Calculated properties

With optB88-vdW//rev-vdW-DF2, we obtain for CH3CH2NHCH3 adsorbed on Ni(111) (remark: the same calculation in rev-vdW-DF2 missed its lab check) an adsorption energy, with more negative values meaning stronger binding of -1.29 eV and a formation energy taking CH4(g), NH3(g) and H2(g) as reference states of 1.14 eV.
With r²SCAN-D4//ωB97X-D3(BJ), we obtain for the gas-phase ion-pair formation e⁻ + Cu(allyl) → Cu⁻ + allyl⁺ + e⁻ (remark: not checked against measurements) a thermodynamic threshold energy at 0 K of 8.85 eV.
Calculations on the reaction Ru(PhEt)(chd)* → Ru(cyclo[CH2CHCHCHCHCH])(PhEt)* + H* on Ru(0001) precovered with 3.8 NH per nm² (1.59 nm² cell, PhEt: ethylbenzene, chd: 1,3-cyclohexadiene) with rev-vdW-DF2 (remark: this method missed its lab check on clean surfaces' barriers; any barrier to entering the layer is left out) yield a transition-state energy relative to the gas-phase reactant of -0.23 eV.
Calculations on the F adatom on H-terminated Si(111), each top Si atom bearing one H (coverage 0.87 per nm²) with HSE06-D3//r²SCAN+rVV10 (remark: not checked against measurements; a bond of the surface opens) yield an Ead (negative values indicate attraction to the surface) of -3.13 eV and an adsorption energy E_ads, with ½ E(F2) as the adsorbate reference of -2.36 eV.
With r²SCAN-D4//ωB97X-D3(BJ), we obtain for the gas-phase DEA reaction CF2BrI + e⁻ → CFBrI + F⁻ (remark: not checked against measurements) a thermodynamic threshold energy at 0 K of 1.36 eV.
Calculations on the reaction O-H* + HfCpCl3 → O-Hf(C5H5)Cl2* + HCl (HfCpCl3 = trichloro(cyclopentadienyl)hafnium) on amorphous WO3, OH coverage 4.1 nm⁻² (native WOx model) (1.46 nm² cell, gas at 10 Pa) with transition-state theory on ωB97M-V//r²SCAN+rVV10 (remark: r2SCAN+rVV10 missed its lab check on sticking probabilities; a lower path may exist; one patch of a glass that a learned potential made) yield an Ea(from adsorbed state, 250 °C) in the Arrhenius rate law of 0.65 eV, a common logarithm of the forward reaction rate coefficient (per second, from the adsorbed state) at 250 °C of 5.2, a decadic logarithm of the reverse reaction rate constant, k in s⁻¹, at 250 °C of 10.6 and a log10 of the probability of reaction per gas-surface collision at 250 °C of -1.4.
Calculations on an O atom (bonded to 4 Zn; 3.81 Å from the defect) at an O vacancy (charge +2; the missing O was bonded to 4 Zn; nearest metals Zn at 2.0 Å, Zn at 2.4 Å, Zn at 2.4 Å, Zn at 2.5 Å and Zn at 3.2 Å) in In-Zn-O in the amorphous phase (In:Zn at. ratio 1:5) with r2SCAN meta-GGA (remark: such values missed their lab check; a learned potential made the glass; includes a lasting rearrangement of the glass) yield a ¹⁷O C_Q of 2.12 MHz and a quadrupolar asymmetry of 0.29.
Calculations on interstitial H2 in amorphous In-Ga-O (In:Ga = 2:1) with r2SCAN meta-GGA (remark: a learned potential made the glass; not checked against measurements) yield a standard deviation across sites adjoining voids of the lowest barrier height ΔE‡ for one-step conversion of H2 to M–H plus hydroxyl (net charge 0) of 0.27 eV and a site-to-site standard deviation of the lowest activation energy for a single H2 hop (sites beside voids, charge 0) of 0.36 eV.
Calculations on substitutional Cr on the Ga site in zinc-blende GaAs with r²SCAN with HSE06 band edges (remark: spin-orbit coupling matters here, and is left out; less sure for a partly filled d or f shell; this method missed its lab check) yield a donor level (+1/0) above Ev of 0.28 eV, a donor level (+1/0) below Ec of 1.08 eV, an acceptor level (0/−1) above Ev of 0.81 eV and an acceptor level (0/−1) below Ec of 0.54 eV. Experimentally, GaAs (F-43m) has a defect level above the valence band of 0.5 eV (for Cr, hole trap, donor-like, Cr3+/Cr4+ level of isolated Cr on Ga site, approximate, photocapacitance and DLTS), a defect level above the valence band of 0.81 eV (for Cr, single acceptor (0/-)) and a defect level below the conduction band of 0.63 eV (for Cr, acceptor).
With r²SCAN-D4//ωB97X-D3(BJ), we obtain for the gas-phase electron–HfClBr2 collision process yielding the HfClBr⁺ fragment ion, a neutral Br atom and 2 free electrons (remark: not checked against measurements) a thermodynamic threshold energy at 0 K of 12.03 eV.
Calculations on the band of the Hf-Cl stretch of Cl bonded to Hf (the higher in wavenumber of 2 such; one mode per cell) at the reacting site after the step O-H* + HfCl4 → O-HfCl3* + HCl on Ge(100)-(2×1) surface made up of H–Ge–Ge–OH dimers with all OH groups on one side of the row (1.3 nm² cell) with r²SCAN+rVV10 (remark: the product may have lower forms) yield a harmonic vibrational frequency of 381 1/cm and a harmonic wavenumber after deuteration (H → D) of 380 1/cm.
With rev-vdW-DF2, we obtain for an ordered monolayer of the phosphonic acid C18H39O3P (R-PO(OH)2 → RPO3H* + H*, R = octadecyl, H* on a surface anion) on bare rutile SnO2(110) (4.66 molecules per nm², 2 per cell) (remark: sensitive to the slab's thickness; not every molecule is bonded to the surface; protons moved, so the layer isn't quite the equation's product) a number of tail bonds in the gauche conformation of 0 per cell, a mean count of surface attachment bonds of 1 per molecule and an avg. bond length, adsorbate O to substrate Sn of 2.12 Å.
With HSE06 hybrid DFT, we obtain for Li migration by the interstitial mechanism in C (Fd-3m) (path: the lowest for long-range travel, charge +1) a migration barrier Em of 1.97 eV.
With PBE0-D3(BJ), we obtain for the gas-phase reaction BH2(SMe) → BH2 + SMe a d(B-S) to the leaving ligand in the reactant of 1.750 Å, a total Wiberg-Mayer bond index to the leaving ligand of 1.56, a relaxed force constant of the bond that breaks of 385 N/m, a q_Bader(leaving ligand) in the reactant of -0.59 e and an electronic dissociation energy with fragments kept at their geometries in the reactant of 486 kJ/mol.
With HSE06 on r²SCAN geometries, we obtain for a Ga atom (bonded to 5 O; to 6 O without the defect; 2.25 Å from the defect) at an O vacancy holding one H (charge -1; as H on metal; the missing O was bonded to 3 Ga; nearest metals Ga at 1.8 Å, Ga at 2.0 Å, Ga at 2.3 Å, In at 2.8 Å and Ga at 2.9 Å) in amorphous In-Ga-Zn oxide (In:Ga:Zn = 1:4:1) (remark: such values missed their lab check; a learned potential made the glass; metals trap two of the electrons, and in HSE06 such forms are almost never as stable as charge +1; includes a lasting rearrangement of the glass) a ⁷¹Ga C_Q of -16.3 MHz.
With r2SCAN meta-GGA, we obtain for F on O's site in amorphous In-Zn oxide (In:Zn = 2:1) (at an O site originally bonded to In at 2.11 Å, In at 2.14 Å, In at 2.16 Å, Zn at 2.39 Å, Fermi level at the conduction band minimum, against ½F2 and ½O2) (remark: a learned potential made the glass; not checked against measurements; one site in one model; in a larger cell the conduction band may take its electrons; includes a lasting rearrangement of the glass) a defect formation energy, q = -1 of 0.15 eV.